[DFT-LDA] anatase TiO2 co-doped with 1 Ga and 1 V on Ti sites per 16 formula units, relaxed to zero stress, lowest-energy configuration sampled, SG P1, axes as in ideal anatase, a ≤ b (remark: not checked against measurements; includes local shifts around the defects): mean polar displacement of Ti along a = 0.005 Å, mean polar displacement of Ti along b = 0.004 Å, mean polar displacement of Ti along c = 0.000 Å
[DFT (PBEsol)] TiO2 in the rutile structure with Sb on 1 of the Ti sites and N on 1 of the O sites in 16 formula units, lowest in energy of the arrangements tried, relaxed to σij = 0, Cm space group, indexed on the ideal rutile cell with a ≤ b (remark: not checked against measurements; functionals disagree on whether it's polar; undoped rutile TiO2 comes out much too soft; includes local shifts around the defects): mean polar displacement of Ti along a = 0.008 Å, mean polar displacement of Ti along b = 0.008 Å, mean polar displacement of Ti along c = 0.031 Å
[DFT (PBEsol)] perovskite BaTiO3 with 4 La for Ba and 4 Sc for Ti in 8 formula units, one quasi-random cell, stress-free, space group Cc, pseudocubic axes a ≤ b ≤ c (remark: not checked against measurements; includes local shifts around the defects): mean polar displacement of Ti along a = 0.075 Å, mean polar displacement of Ti along b = 0.075 Å, mean polar displacement of Ti along c = 0.084 Å
[DFT (PBEsol)] anatase TiO2 co-doped with 1 Be and 1 W on Ti sites per 16 formula units, relaxed to zero stress, lowest-energy configuration sampled, SG P1, axes as in ideal anatase, a ≤ b (remark: not checked against measurements; includes local shifts around the defects): mean polar displacement of Ti along a = 0.008 Å, mean polar displacement of Ti along b = 0.013 Å, mean polar displacement of Ti along c = 0.010 Å
[DFT (PBEsol)] perovskite BaTiO3 with Ba partly replaced by 1 Bi and 1 K in 8 formula units, minimum-energy configuration among those sampled, fully optimized, Cm symmetry, a ≤ b ≤ c in pseudocubic notation (remark: not checked against measurements; functionals give different space groups; includes local shifts around the defects): mean polar displacement of Ti along a = 0.007 Å, mean polar displacement of Ti along b = 0.007 Å, mean polar displacement of Ti along c = 0.219 Å
[r²SCAN+rVV10] (001)-stacked superlattice of perovskite-structured SrTiO3 and SrHfO3, 1/3 superlattice, fully relaxed, space group Pc, pseudocubic axes with a ≤ b (remark: not checked against measurements; omits the quantum motion that keeps real SrTiO3 non-polar): mean polar displacement of Ti along a = 0.143 Å, mean polar displacement of Ti along b = 0.143 Å, mean polar displacement of Ti along c = 0.002 Å
[r²SCAN+rVV10] P/Li co-substituted rutile TiO2 (3 P and 1 Li per 16 f.u., each replacing one Ti), space group P1, lowest-energy configuration sampled, fully relaxed at zero pressure, a ≤ b in the parent rutile frame (remark: not checked against measurements; the rutile cell can't hold a distortion that may lower it; undoped rutile TiO2 comes out much too soft; includes local shifts around the defects): mean polar displacement of Ti along a = 0.018 Å, mean polar displacement of Ti along b = 0.059 Å, mean polar displacement of Ti along c = 0.047 Å
[r²SCAN+rVV10] Sc/V co-substituted rutile TiO2 (1 Sc and 1 V per 16 f.u., each replacing one Ti), lowest in energy of the arrangements tried, relaxed to σij = 0, Cm space group, indexed on the ideal rutile cell with a ≤ b (remark: not checked against measurements; undoped rutile TiO2 comes out much too soft; includes local shifts around the defects): mean polar displacement of Ti along a = 0.008 Å, mean polar displacement of Ti along b = 0.008 Å, mean polar displacement of Ti along c = 0.018 Å
[DFT (PBEsol)] CaTiO3 perovskite (2 Nd_Ca + 1 Ca vacancy per 8 f.u.), lowest-energy supercell configuration found, free of stress, orthorhombic Pmm2, pseudocubic cell edges a ≤ b ≤ c (remark: not checked against measurements; the perovskite cell's tilts and polarity may come from its cation order; includes local shifts around the defects): mean polar displacement of Ti along a = 0.000 Å, mean polar displacement of Ti along b = 0.000 Å, mean polar displacement of Ti along c = 0.146 Å
[DFT-LDA] perovskite BaTiO3:La,Li (1 La_Ba + 1 Li_Ba per 8 f.u.), stress-free P4mm structure, most stable ordering found, pseudocubic frame with a ≤ b ≤ c (remark: not checked against measurements; includes local shifts around the defects): mean polar displacement of Ti along a = 0.000 Å, mean polar displacement of Ti along b = 0.000 Å, mean polar displacement of Ti along c = 0.136 Å
[DFT (PBEsol)] 8-formula-unit CaTiO3 perovskite supercell with 1 In substituted for Ti and 1 F for O, lowest-energy configuration found, zero stress, space group P1, pseudocubic axes with a ≤ b ≤ c (remark: not checked against measurements; functionals disagree on how polar it is; includes local shifts around the defects): mean polar displacement of Ti along a = 0.032 Å, mean polar displacement of Ti along b = 0.042 Å, mean polar displacement of Ti along c = 0.052 Å
[r²SCAN+rVV10] anatase TiO2 co-doped with 1 Sc and 1 P on Ti sites per 16 formula units, relaxed to zero stress, lowest-energy configuration sampled, SG P1, axes as in ideal anatase, a ≤ b (remark: not checked against measurements; includes local shifts around the defects): mean polar displacement of Ti along a = 0.001 Å, mean polar displacement of Ti along b = 0.005 Å, mean polar displacement of Ti along c = 0.007 Å